{"compound": "amorphous Ga-Zn oxide (Ga:Zn = 1:1)", "system": "Ga atom (bonded to 4 O; 3.81 Å from the defect) at interstitial H (charge +1; as a hydroxyl; nearest metals Ga at 2.4 Å, Zn at 2.7 Å, Ga at 2.8 Å, Zn at 2.8 Å and Ga at 3.4 Å)", "method": "r2SCAN", "remark": "such values missed their lab check; a learned potential made the glass", "quadrupole coupling C_Q of ⁷¹Ga [MHz]": -20.2, "field-gradient asymmetry η": 0.24}
{"compound": "In-Ga-Zn oxide (amorphous, 1:1:4 metal atomic ratio)", "system": "O atom (bonded to 1 Ga and 3 Zn; 3.33 Å from the defect) at an O vacancy with one H 4.2 Å away (charge -1; as H on metal; the missing O was bonded to 4 Zn; the metals nearest to the vacant site are Zn at 1.5 Å, Zn at 1.7 Å, In at 2.1 Å, Zn at 2.7 Å and Zn at 3.3 Å)", "method": "r2SCAN", "remark": "not checked against measurements; a learned potential made the glass; it may ionize in a larger cell; metals trap two of the electrons, and in HSE06 such forms are almost never as stable as charge +1; without the cell's charged background, about 0.2 eV higher per unit of positive charge; with the core hole its sign may differ", "initial-state O 1s binding-energy shift (relative to its element's mean in the defect-free film) [eV]": -0.30, "initial-state O 1s binding-energy shift (relative to the same atom without the defect) [eV]": -0.17}
{"compound": "amorphous gallium-zinc oxide (1:2 Ga:Zn)", "system": "O atom (bonded to 3 Zn; 3.18 Å from the defect) at an O vacancy with one H 2.4 Å away (charge -1; as H on metal; the missing O was bonded to 1 Ga and 3 Zn; the metals nearest to the vacant site are Zn at 1.6 Å, Ga at 1.8 Å, Zn at 2.0 Å, Zn at 2.5 Å and Zn at 3.5 Å)", "method": "LAK on r2SCAN geometries", "remark": "such values missed their lab check; a learned potential made the glass; metals trap two of the electrons, and in HSE06 such forms are almost never as stable as charge +1", "quadrupole coupling C_Q of ¹⁷O [MHz]": 4.53}
{"compound": "3C-gallium(III) phosphide", "system": "complex of a substitutional O impurity at the P site and a H interstitial (O_P–H_i), charge +2, Cs symmetry, local vibrational mode: the 2nd highest of 4, a bend or wag of H across its bond to O", "method": "HSE06 at r2SCAN's lattice", "harmonic wavenumber (64-site cell, one k-point) [cm-1]": 1024}